Computed values

crystal & case & method & R(N-As) in the transition-state geometry, new bond [Å] & R(H-As) in the transition-state geometry, new bond [Å] & TS bond length of the N–H bond that is cleaved [Å] & lower bound on the TS imaginary frequency [cm-1] \\
\hline
c(4×4)β reconstruction of clean GaAs(001) & reaction NH3(g) → NH2* + H* (dissociative adsorption) at the two atoms of one dimer (bare As and bare As), middle dimer in its block, cell area 1.28 nm² & r2SCAN+rVV10 & 2.00 & 1.62 & 1.70 & 942 \\